First-principles data

PBEsol gives perovskite SrTiO₃ with 5 Ti replaced by Hf in a supercell of 8 formula units (single quasirandom supercell, lattice fixed at its zero-stress parameters, P1 symmetry, a ≤ b ≤ c in pseudocubic notation, single-domain state at 0 K) (remark: not checked against measurements; the cell is polar, so this may be a frozen ferroelectric's response; omits the quantum motion that keeps real SrTiO3 non-polar) an effective dielectric constant along the b axis over a ±1 MV/cm field range of 55.3, an induced dipole moment per unit volume along b at 1 MV/cm (dielectrically stiffer sense) of 4.76 μC cm⁻², an energy storage density at 1 MV/cm along b, in the stiffer direction of 2.35 J/cm³, a P(1 MV/cm) − P(0) along the softer sense of b of 4.85 μC cm⁻² and an energy storage density at 1 MV/cm along b, in the softer direction of 2.42 J/cm³.